Relaxed structures from a DFT study of La on Ca's site next to La on Ca's site in CaF2 (Fm-3m)

They can include metastable forms and reference structures, such as a clean host or a free molecule. Learned potentials proposed many of the starting structures, and made any amorphous part.

A periodic cell (Ca38F80La2, charge +2), relaxed in HSE06:
120
Lattice="-5.4676 8.2014 8.2014 -8.2014 8.2014 -5.4676 -8.2014 -5.4676 8.2014" pbc="T T T"
F -6.832 6.852 -4.097
F -6.836 4.106 -1.379
F -4.099 4.095 -1.357
F -9.56 6.849 -1.385
F -6.816 6.824 -1.371
F -9.534 9.544 -1.381
Ca -2.735 2.734 0
Ca -10.936 5.482 -0.02
Ca -5.455 5.459 -0.012
Ca -8.131 8.142 -0.013
La -10.884 10.887 0.002
F -6.852 1.357 1.341
F -9.578 4.111 1.346
F -4.104 1.349 1.361
F -1.362 1.376 1.394
F -12.289 4.114 1.363
F -6.842 4.097 1.358
F -4.096 4.097 1.388
F -9.568 6.849 1.352
F -6.821 6.824 1.375
F -12.3 6.852 1.364
F -9.537 9.541 1.387
F -12.307 9.563 1.379
F -12.305 12.302 1.386
Ca -5.516 2.681 2.629
Ca -2.738 -0.059 2.676
Ca -10.926 2.743 2.738
Ca -13.646 5.466 2.733
Ca -8.258 5.46 2.672
Ca -16.399 2.793 2.79
Ca -10.94 8.143 2.787
Ca -13.719 10.885 2.829
F -6.848 -1.38 4.103
F -4.107 -1.349 4.091
F -9.57 1.349 4.098
F -12.284 1.377 4.126
F -6.822 1.369 4.089
F -4.102 1.364 4.081
F -15.016 4.111 4.103
F -12.287 4.098 4.098
F -9.545 4.093 4.093
F -6.835 4.091 4.077
F -4.098 4.101 4.08
F -15.015 6.836 4.09
F -12.292 6.823 4.11
F -9.558 6.826 4.102
F -6.867 6.862 4.079
F -15.049 9.556 4.12
F -12.308 9.557 4.094
F -9.582 9.579 4.091
F -15.053 12.299 4.09
F -12.307 12.305 4.078
F -15.041 15.027 4.072
Ca -16.332 5.48 5.422
Ca -8.201 -2.748 5.486
Ca -5.52 -0.058 5.462
Ca -10.926 -0.011 5.492
Ca -13.644 2.745 5.484
Ca -8.252 2.672 5.46
Ca -10.935 5.453 5.474
La -5.52 5.516 5.465
Ca -13.666 8.194 5.479
Ca -8.272 8.261 5.479
Ca -16.411 10.947 5.473
Ca -10.948 10.943 5.478
Ca -13.669 13.669 5.466
F -6.829 -4.119 6.843
F -9.564 -1.382 6.85
F -6.835 -1.382 6.834
F -12.293 1.364 6.846
F -9.562 1.352 6.834
F -6.82 1.368 6.835
F -15.035 4.102 6.834
F -12.296 4.105 6.836
F -9.552 4.088 6.83
F -6.842 4.088 6.843
F -17.762 6.847 6.825
F -15.052 6.847 6.837
F -12.309 6.83 6.831
F -9.57 6.833 6.833
F -6.87 6.86 6.847
F -17.784 9.567 6.832
F -15.043 9.583 6.833
F -12.312 9.571 6.822
F -9.587 9.578 6.837
F -17.77 12.318 6.833
F -15.04 12.317 6.818
Ca -8.193 -0.012 8.194
Ca -10.939 2.741 8.188
Ca -13.67 5.482 8.194
Ca -8.273 5.456 8.245
Ca -10.961 8.19 8.184
Ca -16.353 8.263 8.207
Ca -13.679 10.946 8.175
Ca -19.085 10.993 8.205
F -9.556 1.379 9.547
F -9.552 -1.364 9.577
F -12.297 1.378 9.573
F -15.047 4.109 9.565
F -12.312 4.112 9.557
F -9.59 4.099 9.577
F -17.769 6.845 9.591
F -15.06 6.842 9.574
F -12.317 6.837 9.569
F -9.589 6.824 9.564
F -20.502 9.572 9.587
F -17.782 9.566 9.579
F -15.035 9.586 9.57
Ca -10.886 0.05 10.839
Ca -13.664 2.792 10.88
Ca -10.958 5.469 10.935
Ca -13.678 8.192 10.93
Ca -16.346 5.475 10.995
Ca -19.089 8.254 11.039
F -12.298 1.372 12.288
F -15.036 4.086 12.316
F -12.304 4.083 12.303
F -17.762 6.838 12.309
F -15.026 6.824 12.321
F -15.044 4.086 15.052

A periodic cell (Ca38F80La2, charge +1, net moment 1 μB), relaxed in HSE06:
120
Lattice="-5.4676 8.2014 8.2014 -8.2014 8.2014 -5.4676 -8.2014 -5.4676 8.2014" pbc="T T T"
La -8.202 8.203 -5.376
F -6.754 6.759 -4.1
Ca -8.203 5.45 -2.689
F -6.846 4.095 -1.36
F -4.141 4.135 -1.403
F -9.59 6.811 -1.35
F -6.814 6.817 -1.343
F -9.649 9.567 -1.292
Ca -2.856 2.802 -0.074
Ca -8.202 2.73 0.007
Ca -10.919 5.455 -0.007
Ca -5.485 5.475 0.012
Ca -8.201 8.157 0.018
Ca -10.991 10.937 0.049
F -1.582 1.469 1.263
F -12.262 6.87 1.333
F -6.86 1.364 1.361
F -4.161 1.366 1.36
F -12.292 4.108 1.351
F -9.566 4.1 1.368
F -6.837 4.1 1.368
F -4.111 4.116 1.36
F -9.557 6.827 1.372
F -6.835 6.832 1.385
F -12.317 9.58 1.377
F -9.566 9.569 1.37
F -12.311 12.316 1.375
Ca -8.201 0.01 2.732
Ca -10.918 2.742 2.741
Ca -5.485 2.726 2.725
Ca -13.548 5.541 2.666
Ca -8.201 5.461 2.737
Ca -10.916 8.22 2.726
Ca -13.683 10.942 2.742
Ca -2.786 -0.038 2.763
F -14.822 4.204 3.999
F -6.836 -1.361 4.099
F -4.114 -1.379 4.102
F -12.286 1.366 4.102
F -9.564 1.371 4.098
F -6.839 1.369 4.097
F -4.117 1.365 4.101
F -12.243 4.107 4.101
F -9.543 4.107 4.103
F -6.825 4.098 4.097
F -4.098 4.098 4.096
F -9.571 6.839 4.095
F -6.837 6.833 4.12
F -15.019 6.853 4.08
F -12.288 6.857 4.092
F -15.036 9.56 4.098
F -12.301 9.576 4.095
F -9.57 9.574 4.093
F -15.041 12.288 4.106
F -12.305 12.299 4.1
F -15.113 14.954 4.098
Ca -5.478 5.437 5.44
Ca -8.236 8.201 5.434
Ca -10.955 10.942 5.449
Ca -10.927 0.011 5.452
Ca -5.476 0.016 5.456
Ca -13.617 2.704 5.505
Ca -8.203 2.735 5.457
La -16.403 5.375 5.466
Ca -10.927 5.467 5.467
Ca -13.635 8.235 5.468
Ca -16.396 10.922 5.465
F -6.818 -4.077 6.817
F -9.58 -1.363 6.827
F -6.823 -1.359 6.831
F -12.289 1.366 6.846
F -9.567 1.368 6.828
F -6.838 1.376 6.828
F -12.289 4.101 6.846
F -9.58 4.086 6.831
F -6.843 4.105 6.831
F -17.787 6.825 6.849
F -12.306 6.836 6.834
F -9.566 6.835 6.833
F -6.851 6.818 6.846
F -15.034 9.549 6.836
F -17.768 9.551 6.833
F -12.3 9.574 6.83
F -9.583 9.577 6.812
F -17.762 12.29 6.829
F -15.036 12.284 6.837
F -14.959 4.104 6.915
F -15.02 6.823 6.85
Ca -8.202 0.036 8.168
Ca -10.937 2.724 8.208
Ca -8.259 5.408 8.195
Ca -16.393 8.229 8.231
Ca -10.944 8.202 8.202
Ca -19.106 10.937 8.171
Ca -13.612 5.474 8.261
F -9.586 -1.35 9.545
F -12.311 1.373 9.58
F -9.571 1.357 9.567
F -15.032 4.096 9.583
F -12.294 4.096 9.588
F -9.577 4.081 9.573
F -17.761 6.827 9.554
F -15.028 6.838 9.564
F -12.291 6.838 9.583
F -9.582 6.823 9.567
F -20.486 9.554 9.578
F -17.773 9.573 9.57
F -15.046 9.572 9.571
Ca -10.967 0.03 10.934
Ca -13.676 2.736 10.948
Ca -16.39 5.459 10.928
Ca -10.934 5.461 10.945
Ca -19.082 8.152 10.933
F -12.304 1.368 12.32
F -15.037 4.103 12.311
F -12.3 4.102 12.312
F -17.755 6.825 12.29
F -15.033 6.841 12.293
Ca -13.669 5.501 13.633
F -15.053 4.122 15.018

A periodic cell (Ca38F80La2, net moment 2 μB), relaxed in HSE06:
120
Lattice="-5.4676 8.2014 8.2014 -8.2014 8.2014 -5.4676 -8.2014 -5.4676 8.2014" pbc="T T T"
F -6.763 6.766 -4.062
Ca -8.202 5.463 -2.703
F -6.849 4.089 -1.359
F -4.14 4.124 -1.398
F -9.593 6.797 -1.334
F -6.81 6.801 -1.33
F -9.64 9.529 -1.299
Ca -2.824 2.79 -0.06
Ca -10.923 5.449 0.005
Ca -5.48 5.462 0.019
Ca -8.201 8.17 0.004
Ca -10.966 10.939 0.019
F -12.264 6.865 1.344
F -6.925 1.364 1.364
F -4.3 1.366 1.366
F -1.827 1.366 1.366
F -12.275 4.101 1.356
F -9.558 4.098 1.367
F -6.846 4.1 1.369
F -4.129 4.112 1.366
F -9.555 6.826 1.379
F -6.83 6.833 1.385
F -12.308 9.581 1.374
F -9.565 9.567 1.375
F -12.304 12.317 1.375
Ca -10.903 2.734 2.734
Ca -5.5 2.733 2.733
Ca -13.579 5.527 2.678
Ca -8.188 5.467 2.742
Ca -10.918 8.214 2.728
Ca -13.676 10.944 2.742
Ca -2.824 -0.06 2.79
La -16.402 2.887 2.887
F -6.849 -1.359 4.089
F -4.14 -1.398 4.124
F -12.275 1.356 4.101
F -9.558 1.367 4.098
F -6.846 1.369 4.1
F -4.129 1.366 4.112
F -14.576 4.102 4.102
F -12.103 4.101 4.101
F -9.479 4.103 4.103
F -6.804 4.113 4.113
F -4.107 4.106 4.106
F -9.558 6.841 4.097
F -6.831 6.842 4.117
F -14.966 6.901 4.061
F -12.269 6.851 4.093
F -15.036 9.577 4.095
F -12.299 9.574 4.094
F -9.572 9.574 4.095
F -15.037 12.294 4.106
F -12.306 12.294 4.102
F -15.107 14.97 4.14
La -16.405 5.314 5.314
Ca -10.923 0.005 5.449
Ca -8.229 8.204 5.449
Ca -8.202 -2.703 5.463
Ca -5.48 0.019 5.462
Ca -13.579 2.678 5.527
Ca -8.188 2.742 5.467
Ca -10.904 5.467 5.467
Ca -5.469 5.477 5.477
Ca -13.642 8.22 5.464
Ca -16.397 10.926 5.46
Ca -10.953 10.94 5.455
F -6.763 -4.062 6.766
F -9.593 -1.334 6.797
F -6.81 -1.33 6.801
F -9.555 1.379 6.826
F -6.83 1.385 6.833
F -9.558 4.097 6.841
F -6.831 4.117 6.842
F -17.805 6.822 6.822
F -15.004 6.82 6.82
F -12.3 6.827 6.827
F -9.571 6.842 6.842
F -6.867 6.849 6.849
F -17.769 9.553 6.826
F -15.04 9.551 6.827
F -12.313 9.572 6.828
F -9.602 9.576 6.818
F -17.765 12.289 6.827
F -15.041 12.283 6.836
F -12.264 1.344 6.865
F -14.966 4.061 6.901
F -12.269 4.093 6.851
Ca -8.201 0.004 8.17
Ca -10.918 2.728 8.214
Ca -8.229 5.449 8.204
Ca -13.642 5.464 8.22
Ca -16.402 8.192 8.192
Ca -10.967 8.202 8.202
Ca -19.106 10.931 8.182
Ca -13.683 10.927 8.202
F -9.641 -1.299 9.529
F -12.308 1.374 9.581
F -9.565 1.375 9.567
F -15.036 4.095 9.577
F -12.299 4.094 9.574
F -9.572 4.095 9.574
F -17.768 6.826 9.553
F -15.04 6.827 9.551
F -12.313 6.828 9.572
F -9.602 6.818 9.576
F -20.469 9.581 9.581
F -17.764 9.563 9.563
F -15.067 9.555 9.555
Ca -10.966 0.019 10.939
Ca -13.676 2.742 10.944
Ca -16.397 5.46 10.926
Ca -10.953 5.455 10.94
Ca -19.106 8.182 10.931
Ca -13.683 8.202 10.927
F -12.304 1.375 12.317
F -15.037 4.106 12.294
F -12.306 4.102 12.294
F -17.765 6.827 12.289
F -15.041 6.836 12.283
F -15.106 4.14 14.969

A periodic cell (Ca38F80La2, charge +2), relaxed in DD-r2SCAN (45.6% exact exchange):
120
Lattice="-5.4035 8.1053 8.1053 -8.1053 8.1053 -5.4035 -8.1053 -5.4035 8.1053" pbc="T T T"
F -6.753 6.773 -4.047
Ca -8.105 5.403 -2.702
F -6.756 4.058 -1.361
F -6.735 6.743 -1.356
F -9.449 6.768 -1.367
F -9.414 9.423 -1.374
F -4.051 4.047 -1.341
Ca -2.703 2.702 0
Ca -10.808 5.417 -0.018
Ca -5.392 5.396 -0.011
Ca -8.036 8.046 -0.012
La -10.753 10.756 0.002
F -6.774 1.34 1.325
F -4.054 1.333 1.345
F -12.144 4.067 1.349
F -9.467 4.061 1.33
F -6.763 4.051 1.342
F -12.155 6.771 1.348
F -9.458 6.769 1.336
F -1.348 1.362 1.378
F -4.048 4.05 1.372
F -6.739 6.743 1.361
F -12.17 9.444 1.37
F -9.416 9.42 1.38
F -12.16 12.158 1.383
Ca -2.705 -0.058 2.646
Ca -5.451 2.651 2.6
Ca -8.161 5.397 2.642
Ca -10.798 2.711 2.706
Ca -13.487 5.402 2.702
Ca -16.207 2.76 2.758
Ca -10.812 8.048 2.756
Ca -13.558 10.759 2.796
F -4.058 -1.334 4.044
F -9.459 1.333 4.05
F -4.062 1.34 4.028
F -6.743 1.354 4.043
F -9.434 4.047 4.047
F -6.763 4.036 4.024
F -4.051 4.053 4.021
F -14.838 6.758 4.042
F -6.795 6.791 4.024
F -12.161 9.445 4.049
F -9.472 9.469 4.043
F -14.876 12.157 4.045
F -12.163 12.161 4.032
F -14.862 14.849 4.025
F -6.769 -1.364 4.055
F -12.138 1.363 4.079
F -14.837 4.062 4.056
F -12.144 4.05 4.051
F -12.15 6.742 4.064
F -9.445 6.745 4.057
F -14.874 9.442 4.074
Ca -8.105 -2.714 5.422
Ca -5.455 -0.057 5.399
Ca -10.798 -0.01 5.428
Ca -8.155 2.642 5.397
Ca -13.484 2.712 5.42
Ca -16.141 5.415 5.359
Ca -10.807 5.39 5.41
La -5.457 5.455 5.401
Ca -13.506 8.098 5.416
Ca -8.175 8.165 5.415
Ca -16.219 10.818 5.41
Ca -10.819 10.816 5.415
F -17.547 6.773 6.739
F -12.167 9.459 6.743
F -14.864 12.172 6.739
F -6.749 -4.069 6.763
F -9.452 -1.365 6.769
F -6.755 -1.367 6.757
F -12.149 1.348 6.765
F -9.451 1.336 6.757
F -6.74 1.353 6.754
F -9.441 4.042 6.75
F -6.769 4.034 6.77
F -14.859 4.055 6.755
F -12.152 4.057 6.758
F -14.875 6.766 6.758
F -12.164 6.75 6.751
F -9.457 6.753 6.754
F -6.796 6.788 6.777
F -17.576 9.454 6.754
F -14.865 9.471 6.752
F -9.476 9.468 6.759
F -17.561 12.174 6.752
Ca -8.097 -0.011 8.099
Ca -10.81 2.709 8.093
Ca -13.509 5.418 8.098
Ca -8.175 5.392 8.15
Ca -10.832 8.095 8.089
Ca -16.161 8.165 8.111
Ca -13.518 10.817 8.081
Ca -18.861 10.864 8.11
F -9.442 1.365 9.435
F -12.166 4.065 9.445
F -9.44 -1.35 9.464
F -12.155 1.362 9.459
F -9.478 4.05 9.467
F -14.871 4.062 9.452
F -9.479 6.745 9.453
F -17.553 6.771 9.485
F -14.882 6.761 9.462
F -12.172 6.757 9.458
F -20.254 9.468 9.481
F -17.573 9.454 9.466
F -14.857 9.474 9.459
Ca -10.758 0.049 10.713
Ca -13.504 2.76 10.753
Ca -10.829 5.405 10.807
Ca -13.518 8.097 10.803
Ca -16.155 5.411 10.867
Ca -18.865 8.157 10.909
F -12.146 1.364 12.138
F -14.858 4.038 12.173
F -12.161 4.036 12.161
F -14.849 6.746 12.178
F -17.553 6.757 12.166
F -14.867 4.039 14.875

A periodic cell (Ca38F80La2, charge +1, net moment 1 μB), relaxed in DD-r2SCAN (45.6% exact exchange):
120
Lattice="-5.4035 8.1053 8.1053 -8.1053 8.1053 -5.4035 -8.1053 -5.4035 8.1053" pbc="T T T"
La -8.106 8.111 -5.304
F -6.667 6.671 -4.043
Ca -8.107 5.384 -2.658
F -4.097 4.091 -1.39
F -6.765 4.046 -1.343
F -9.476 6.732 -1.335
F -6.735 6.739 -1.329
F -9.544 9.447 -1.268
Ca -2.829 2.773 -0.075
Ca -8.106 2.698 0.006
Ca -10.789 5.392 -0.008
Ca -5.421 5.412 0.012
Ca -8.104 8.062 0.02
Ca -10.862 10.81 0.049
F -6.779 1.349 1.345
F -4.117 1.352 1.344
F -1.589 1.45 1.25
F -12.144 4.057 1.334
F -4.066 4.07 1.347
F -12.114 6.793 1.313
F -9.453 4.052 1.351
F -6.758 4.053 1.351
F -9.446 6.747 1.357
F -6.754 6.753 1.37
F -12.174 9.466 1.362
F -9.452 9.458 1.355
F -12.168 12.172 1.361
Ca -13.382 5.479 2.631
Ca -8.104 0.01 2.7
Ca -2.759 -0.036 2.731
Ca -10.788 2.709 2.707
Ca -5.423 2.697 2.695
Ca -8.105 5.398 2.706
Ca -10.788 8.125 2.695
Ca -13.523 10.812 2.71
F -9.451 1.355 4.05
F -6.76 1.354 4.049
F -4.051 4.051 4.049
F -14.622 4.153 3.954
F -14.838 6.773 4.024
F -12.14 6.778 4.046
F -9.458 6.759 4.047
F -12.157 9.464 4.046
F -9.457 9.463 4.045
F -4.068 -1.363 4.056
F -6.755 -1.344 4.051
F -12.14 1.351 4.051
F -4.071 1.353 4.053
F -12.094 4.06 4.052
F -9.432 4.059 4.055
F -6.746 4.051 4.05
F -6.756 6.754 4.073
F -14.86 9.446 4.05
F -14.865 12.142 4.057
F -12.162 12.154 4.051
F -14.944 14.771 4.058
Ca -8.105 -2.667 5.368
Ca -10.799 0.012 5.387
Ca -5.412 0.016 5.392
Ca -13.452 2.673 5.44
Ca -8.107 2.703 5.393
La -16.211 5.304 5.398
Ca -10.796 5.404 5.403
Ca -5.413 5.376 5.379
Ca -13.476 8.136 5.403
Ca -8.139 8.106 5.373
Ca -16.205 10.794 5.402
Ca -10.827 10.814 5.385
F -6.732 -4.022 6.737
F -9.468 -1.346 6.746
F -6.743 -1.342 6.75
F -9.455 1.353 6.748
F -6.757 1.361 6.747
F -12.157 9.462 6.75
F -9.474 9.463 6.731
F -17.552 12.147 6.748
F -12.143 1.348 6.767
F -14.776 4.047 6.844
F -9.468 4.036 6.75
F -12.142 4.055 6.767
F -6.762 4.057 6.752
F -17.584 6.747 6.772
F -14.839 6.744 6.773
F -6.776 6.736 6.765
F -12.161 6.755 6.754
F -9.453 6.755 6.754
F -17.559 9.438 6.753
F -14.858 9.437 6.755
F -14.86 12.139 6.756
Ca -8.106 0.035 8.071
Ca -10.808 2.692 8.113
Ca -8.163 5.344 8.1
Ca -16.201 8.13 8.133
Ca -10.818 8.106 8.105
Ca -18.881 10.808 8.077
Ca -13.452 5.409 8.165
F -9.479 -1.333 9.426
F -17.551 6.745 9.442
F -9.459 1.339 9.456
F -12.167 1.357 9.468
F -14.855 4.048 9.472
F -12.149 4.046 9.478
F -9.466 4.032 9.463
F -9.472 6.743 9.454
F -14.852 6.757 9.452
F -12.146 6.759 9.473
F -20.241 9.439 9.464
F -17.563 9.46 9.458
F -14.868 9.459 9.459
Ca -10.839 0.028 10.807
Ca -13.515 2.704 10.821
Ca -16.197 5.396 10.802
Ca -10.806 5.396 10.817
Ca -18.857 8.057 10.805
F -17.546 6.744 12.148
F -14.857 6.762 12.148
F -12.16 1.353 12.177
F -14.86 4.055 12.169
F -12.156 4.053 12.17
F -14.882 4.081 14.841

A periodic cell (Ca38F80La2, net moment 2 μB), relaxed in DD-r2SCAN (45.6% exact exchange):
120
Lattice="-5.4035 8.1053 8.1053 -8.1053 8.1053 -5.4035 -8.1053 -5.4035 8.1053" pbc="T T T"
F -6.675 6.682 -4.008
Ca -8.106 5.398 -2.671
F -4.094 4.079 -1.384
F -6.767 4.042 -1.343
F -9.48 6.72 -1.319
F -6.731 6.723 -1.316
F -9.536 9.412 -1.278
Ca -2.799 2.758 -0.06
Ca -10.794 5.386 0.004
Ca -5.417 5.399 0.018
Ca -8.105 8.075 0.005
Ca -10.84 10.811 0.02
F -6.837 1.348 1.349
F -1.821 1.35 1.35
F -12.126 4.05 1.339
F -12.117 6.788 1.325
F -4.247 1.351 1.351
F -9.443 4.051 1.351
F -6.767 4.053 1.353
F -4.085 4.065 1.354
F -9.443 6.747 1.362
F -6.75 6.753 1.369
F -12.165 9.468 1.359
F -9.453 9.456 1.358
F -12.161 12.173 1.36
Ca -13.412 5.464 2.645
Ca -10.772 2.7 2.7
Ca -5.438 2.703 2.704
Ca -8.093 5.404 2.71
Ca -10.79 8.119 2.696
Ca -13.515 10.816 2.709
Ca -2.799 -0.06 2.759
La -16.209 2.857 2.857
F -6.767 -1.343 4.042
F -14.782 6.826 4.008
F -12.12 6.772 4.048
F -9.445 6.761 4.047
F -14.86 9.465 4.048
F -12.155 9.462 4.045
F -9.46 9.464 4.047
F -4.094 -1.384 4.079
F -12.126 1.339 4.05
F -9.443 1.351 4.051
F -6.767 1.353 4.053
F -4.085 1.354 4.065
F -14.39 4.054 4.054
F -11.964 4.053 4.053
F -9.374 4.055 4.055
F -6.73 4.066 4.066
F -4.063 4.059 4.06
F -6.751 6.762 4.069
F -14.86 12.15 4.058
F -12.162 12.151 4.053
F -14.937 14.789 4.098
La -16.213 5.249 5.249
Ca -8.106 -2.671 5.399
Ca -10.794 0.004 5.386
Ca -5.417 0.018 5.4
Ca -8.093 2.71 5.404
Ca -10.774 5.404 5.404
Ca -5.405 5.414 5.414
Ca -13.481 8.125 5.4
Ca -8.134 8.109 5.384
Ca -16.204 10.798 5.397
Ca -10.825 10.813 5.39
Ca -13.412 2.645 5.464
F -6.675 -4.008 6.682
F -9.48 -1.319 6.72
F -6.731 -1.316 6.723
F -9.443 1.362 6.747
F -17.601 6.744 6.744
F -14.825 6.742 6.742
F -12.156 6.747 6.747
F -17.559 9.441 6.746
F -14.863 9.44 6.747
F -12.169 9.462 6.748
F -9.494 9.461 6.737
F -17.555 12.146 6.747
F -12.117 1.325 6.788
F -6.75 1.369 6.753
F -14.782 4.008 6.826
F -12.12 4.048 6.773
F -9.445 4.047 6.761
F -6.751 4.069 6.762
F -9.459 6.762 6.762
F -6.789 6.767 6.767
F -14.864 12.14 6.756
Ca -8.105 0.005 8.075
Ca -10.79 2.696 8.119
Ca -13.481 5.4 8.125
Ca -8.134 5.384 8.109
Ca -16.209 8.095 8.095
Ca -10.84 8.105 8.105
Ca -18.88 10.803 8.085
Ca -13.521 10.799 8.105
F -9.536 -1.278 9.412
F -17.559 6.745 9.441
F -14.864 6.747 9.44
F -17.552 9.45 9.45
F -14.884 9.443 9.443
F -12.165 1.359 9.468
F -9.453 1.358 9.456
F -14.859 4.047 9.465
F -12.155 4.045 9.463
F -9.46 4.047 9.464
F -12.169 6.748 9.462
F -9.494 6.737 9.461
F -20.224 9.466 9.467
Ca -10.84 0.02 10.812
Ca -13.515 2.709 10.816
Ca -16.204 5.397 10.798
Ca -10.825 5.39 10.813
Ca -18.88 8.085 10.803
Ca -13.521 8.105 10.8
F -14.86 4.058 12.15
F -17.555 6.747 12.146
F -14.864 6.756 12.14
F -12.161 1.36 12.173
F -12.162 4.053 12.151
F -14.937 4.097 14.789

A periodic cell (Ca38F80La2, charge +2), relaxed in r2SCAN:
120
Lattice="-5.4383 8.1575 8.1575 -8.1575 8.1575 -5.4383 -8.1575 -5.4383 8.1575" pbc="T T T"
F -6.796 6.817 -4.072
Ca -8.157 5.438 -2.719
F -6.8 4.085 -1.369
F -4.077 4.073 -1.35
F -9.509 6.811 -1.375
F -6.778 6.787 -1.364
F -9.474 9.483 -1.383
Ca -2.72 2.72 0
Ca -5.426 5.43 -0.012
Ca -10.877 5.452 -0.019
Ca -8.087 8.097 -0.012
La -10.823 10.826 0.002
F -6.817 1.349 1.333
F -9.528 4.087 1.339
F -9.518 6.812 1.345
F -4.08 1.341 1.353
F -1.357 1.37 1.386
F -12.222 4.093 1.357
F -6.806 4.076 1.351
F -4.074 4.076 1.378
F -12.234 6.814 1.357
F -6.782 6.786 1.369
F -12.249 9.503 1.38
F -9.476 9.48 1.389
F -12.238 12.237 1.396
Ca -5.486 2.668 2.615
Ca -2.723 -0.059 2.663
Ca -10.868 2.728 2.723
Ca -13.573 5.437 2.718
Ca -8.215 5.431 2.658
Ca -16.312 2.779 2.776
Ca -10.882 8.099 2.774
Ca -13.645 10.828 2.815
F -6.808 4.062 4.049
F -4.077 4.079 4.042
F -6.839 6.835 4.049
F -6.812 -1.373 4.081
F -4.085 -1.343 4.07
F -9.52 1.342 4.076
F -4.088 1.347 4.053
F -12.217 1.371 4.105
F -6.786 1.362 4.068
F -14.933 4.089 4.082
F -12.222 4.076 4.077
F -9.496 4.072 4.073
F -14.933 6.801 4.068
F -12.228 6.786 4.09
F -9.507 6.789 4.083
F -14.97 9.503 4.101
F -12.24 9.506 4.076
F -9.533 9.529 4.069
F -14.972 12.235 4.072
F -12.242 12.239 4.061
F -14.959 14.945 4.052
Ca -5.49 -0.057 5.434
Ca -8.208 2.658 5.432
Ca -10.877 5.424 5.445
Ca -16.244 5.451 5.393
La -5.492 5.489 5.436
Ca -8.228 8.218 5.45
Ca -16.323 10.888 5.445
Ca -10.889 10.885 5.45
Ca -8.157 -2.732 5.457
Ca -10.867 -0.01 5.463
Ca -13.571 2.73 5.455
Ca -13.592 8.151 5.451
F -6.792 -4.094 6.807
F -9.513 -1.373 6.813
F -6.798 -1.375 6.8
F -9.512 1.345 6.8
F -12.227 1.357 6.809
F -6.785 1.362 6.799
F -14.954 4.081 6.799
F -12.231 4.083 6.801
F -9.503 4.067 6.794
F -6.814 4.06 6.814
F -17.659 6.817 6.782
F -14.97 6.81 6.802
F -12.242 6.794 6.795
F -9.519 6.796 6.797
F -6.841 6.832 6.821
F -17.688 9.516 6.797
F -14.96 9.532 6.796
F -12.245 9.52 6.787
F -9.537 9.529 6.802
F -17.674 12.252 6.796
F -14.96 12.25 6.783
Ca -10.88 2.727 8.145
Ca -10.902 8.147 8.141
Ca -13.605 10.887 8.133
Ca -8.149 -0.011 8.15
Ca -8.228 5.426 8.202
Ca -13.596 5.453 8.151
Ca -16.265 8.219 8.164
Ca -18.982 10.934 8.162
F -9.5 -1.358 9.524
F -12.232 1.371 9.52
F -9.503 1.374 9.495
F -14.966 4.089 9.513
F -12.244 4.091 9.505
F -9.539 4.076 9.528
F -17.665 6.815 9.546
F -14.977 6.805 9.523
F -12.25 6.801 9.519
F -9.539 6.788 9.513
F -20.385 9.53 9.542
F -17.686 9.515 9.528
F -14.952 9.535 9.52
Ca -10.828 0.049 10.781
Ca -13.591 2.778 10.822
Ca -16.258 5.446 10.937
Ca -10.899 5.44 10.877
Ca -13.604 8.149 10.872
Ca -18.987 8.209 10.98
F -12.224 1.374 12.216
F -12.239 4.063 12.239
F -17.666 6.801 12.245
F -14.954 4.065 12.251
F -14.945 6.79 12.257
F -14.963 4.066 14.971
